First-principles data

Calculations on a gallium-for-silicon substitution adjacent to a fluorine-for-carbon substitution in 4H-silicon carbide (4H polytype, charge +1, spin 1/2, on the hexagonal site of Si and the quasi-cubic site of C, about C1 symmetry, nucleus: Si with 3 C at 1.85 to 1.86 Å, with the most spin) with DD-PBE0 on HSE06 geometries (remark: this charge is never the stable one; the isotropic part lacks core polarization) yield an isotropic hyperfine constant a(²⁹Si) of -231 MHz and a ²⁹Si anisotropic hyperfine parameter b (with A∥ = a + 2b) of -53.3 MHz.

Calculations on an interstitial manganese atom adjacent to gold on a lattice site in silicon (charge -1, spin 5/2, about C3v symmetry, nucleus: Si with 4 Si at 2.32 to 2.44 Å and 1 Mn at 2.50 Å, 2.5 Å from the atom with the most spin, mean of 3 alike) with hybrid DFT (HSE06) (remark: sensitive to the k-mesh; the isotropic part lacks core polarization) yield an isotropic hyperfine constant a(²⁹Si) of 3.41 MHz and a ²⁹Si anisotropic hyperfine parameter b (with A∥ = a + 2b) of 1.01 MHz.